First-principles data

Q: What does r²SCAN give for a Zn atom (with a share of the trapped electrons; neighbours O at 2.00, 2.03 and 2.06 Å; nearest metal Zn at 2.53 Å; 1.88 Å from the defect) at an O vacancy holding one H (charge -1; as H on metal; the missing O was bonded to 4 Zn; nearest metals Zn at 1.7 Å, Zn at 1.8 Å, Zn at 1.9 Å, Zn at 2.1 Å and Zn at 3.2 Å) in amorphous In-Zn oxide (In:Zn = 1:5) (remark: such values missed their lab check; a learned potential made the glass; it may ionize in a larger cell; metals trap two of the electrons, and in HSE06 such forms are almost never as stable as charge +1)?
A: The ⁶⁷Zn NMR quadrupolar coupling parameter C_Q is -11.5 MHz and the asymmetry parameter η of the electric field gradient tensor is 0.23.

Task: estimate the G0W0@ωB97X-D3(BJ)//ωB97X-D3(BJ) result for gaseous SiBr (name: bromosilylidyne radical) (remark: not checked against measurements).
Answer: ionization energy of occupied level 7, counted from the highest, degenerate levels grouped 24.5 eV

Task: estimate the HSE06 ΔSCF on r2SCAN geometries result for the O_C–Al_Si pair in 4H-carborundum in P6₃mc (4H polytype, charge +1, on the Si site with 4 C at 1.88 to 1.89 Å and the C site with 4 Si at 1.88 to 1.90 Å, atom: C with 3 Si at 1.84 to 1.87 Å and 1 Al at 1.94 Å, 1.9 Å from the defect) (remark: such values missed their lab check).
Answer: ΔEB(C 1s) relative to the same site in the perfect lattice -0.19 eV and ΔEB(C 1s) relative to the perfect-crystal C site average -0.21 eV

Q: What does HSE06 give for the S_N–S_N pair in w-aluminium nitride (charge -1, spin 1/2, about Cs symmetry, nucleus: S with 4 Al at 2.21 to 2.25 Å, part of the defect, 2.25 Å from the atom with the most spin) (remark: the isotropic part lacks core polarization)?
A: The isotropic component of the sulfur-33 hyperfine interaction is 0.34 MHz and the dipolar part T of the ³³S hyperfine tensor (A∥ = A_iso + 2T) is 0.03 MHz.

Q: What does r2SCAN+rVV10 give for the band of the symmetric C-H stretch of CH3 bonded to C (6 modes per cell) at the reacting site after the step O-H* + Hf(OiPr)4 → O-Hf(OiPr)3* + iPrOH on SiO₂(101) (α-cristobalite, 4.9 single silanols/nm²) (in-plane cell area of 1.6 nm²) (remark: the product may have lower forms)?
A: The mean bond length ⟨r⟩ of the stretching bonds is 1.094 Å and the Cartesian IFC between the bonded atoms in the bond direction is 29.7 eV/Å².

Q: What does RPBE//rev-vdW-DF2 give for SiCl₄ on EtCp-precovered (1.9 nm⁻²) Ni/Si-terminated NiSi(111) (in-plane cell area 1.54 nm²) (remark: the same calculation in rev-vdW-DF2 missed its lab check on clean surfaces)?
A: The E_ads (negative if bound) is 0.20 eV.

Task: estimate the r²SCAN result for a substrate-free layer, 0.61 nm thick, parallel to the (112̄0) plane of Cu₂Al₃ in P3̄m1 (3-atomic-layer-thick film).
Answer: relaxed d_1,2 (top layer = 1) 2.084 Å and relaxed d_2,3 (top layer = 1) 2.084 Å

Task: estimate the HSE06 result for the Liᵢ–In_Hf pair in m-hafnium dioxide (charge -1, spin 1/2, about C1 symmetry, nucleus: Li with 4 O at 1.88 to 1.96 Å, 1 In at 2.42 Å and 1 Hf at 2.53 Å, part of the defect, 2.53 Å from the atom with the most spin) (remark: this charge is never the stable one).
Answer: isotropic HFCC of ⁷Li -0.89 MHz, ⁷Li dipolar hyperfine coupling T (A∥ = a_iso + 2T) 0.79 MHz, ⁷Li quadrupole coupling constant (QCC) -0.50 MHz, ηQ 0.31, Voronoi spin population of the atom 0.013 electrons and p-orbital spin population in the atom's PAW sphere 0.001 electrons

Q: What does RPBE give for Ag(110) with a single Ag adatom (remark: the same calculation in r2SCAN+rVV10 missed its lab check on barriers)?
A: The lowest hopping diffusion barrier is 0.235 eV, the second-lowest directional hopping barrier for surface diffusion is 0.731 eV and the activation energy for adatom exchange with a surface atom is 0.249 eV.

Q: What does PBEsol on HSE06 geometries give for Zn_Ti in rutile (titania) (charge -1, spin 1/2, about Cs symmetry, nucleus: Ti with 6 O at 1.85 to 2.09 Å, 2.09 Å from the atom with the most spin) (remark: this charge is never the stable one)?
A: The isotropic hyperfine parameter a for ⁴⁷Ti is 2.00 MHz, the dipolar hyperfine constant T for ⁴⁷Ti (A∥ = a_iso + 2T) is -0.19 MHz, the CQ(⁴⁷Ti) is -4.95 MHz and the Voronoi spin population of the atom is -0.023 electrons.

Task: estimate the r²SCAN result for an O atom (bonded to 1 In, 1 Ga and 1 Zn; 2.78 Å from the defect) at an O vacancy with one H 2.1 Å away (charge -1; as H on metal; the missing O was bonded to 2 Ga and 1 Zn; the metals nearest to the vacant site are Ga at 1.4 Å, Ga at 1.4 Å, Zn at 2.1 Å, In at 3.1 Å and Zn at 3.1 Å) in In-Ga-Zn oxide (amorphous, 1:1:2 metal atomic ratio) (remark: not checked against measurements; a learned potential made the glass; metals trap two of the electrons, and in HSE06 such forms are almost never as stable as charge +1; without the cell's charged background, about 0.2 eV higher per unit of positive charge; with the core hole its sign may differ).
Answer: initial-state chemical shift of the O 1s binding energy from its mean in the defect-free film -0.15 eV and initial-state ΔBE(O 1s) vs. the same atom without the defect 0.04 eV

Q: What does r²SCAN give for Co at the coincidence interface of Ir(111) with O-terminated α-quartz SiO2(0001) (one solute atom per 0.83 nm², matched at 13:4 surface cells, rotated by 13.9°, SiO2 strained by -0.4% and -0.4%) (remark: not checked against measurements; an idealized interface, with no sites tried inside the SiO2; the partner has distorted)?
A: The minimum segregation energy over all sites, relative to a substitutional site in bulk Ir (negative if bound) is -1.34 eV.

Task: estimate the HSE06 result for interstitial H near the interface of HfSiO4 on Si(001) (6.8 Å into the amorphous HfSiO4 from interface 1, the upper (001) face of Si against HfSiO4, bonded to 1 O at charge +1, bonded to 1 Hf at charge -1) (remark: one site in one model).
Answer: net spin magnetic moment in charge state +1 0.00 μB, minimum bond length at the H atom (H–O bond), charge state +1 0.963 Å and intrinsic atomic orbital charge, H atom, q = +1 0.41 e

Q: What does RPBE//rev-vdW-DF2 give for the reaction Cu(P(CH3)3)(acac)* → Cu(CH3C(O)CHC(CH2)O)(P(CH3)3)* + H* on Cu(111) (acac: acetylacetonate) (remark: this method puts whole depositions too far uphill)?
A: The reaction energy with each species adsorbed separately is 0.68 eV.

Task: estimate the LAK on r2SCAN geometries result for an O atom (bonded to 2 Ga and 1 Zn; 2.60 Å from the defect) at an O vacancy holding one H (charge -1; as H on metal; the missing O was bonded to 1 In and 2 Ga; nearest metals Ga at 1.8 Å, Ga at 2.0 Å, In at 2.5 Å, Zn at 3.3 Å and Ga at 3.4 Å) in In-Ga-Zn oxide (amorphous, 1:4:1 metal atomic ratio) (remark: such values missed their lab check; a learned potential made the glass; it may ionize in a larger cell; metals trap two of the electrons, and in HSE06 such forms are almost never as stable as charge +1).
Answer: C_Q(¹⁷O) 5.03 MHz

Q: What does r2SCAN+rVV10 give for Hf₀.₅Zr₀.₅O₂:(Al,P) in the polar Pca2₁ phase, on 6.25% and 6.25% of cation sites respectively (zero external stress, one Hf₁₄Zr₁₄Al₂P₂O₆₄ SQS supercell, one domain, index 1 for the long axis and 3 for the polar axis, pointing along P relative to fluorite) (remark: not checked against measurements; uncertain, as one strain is very soft; functionals disagree widely)?
A: The d33 is 0.2 pm/V.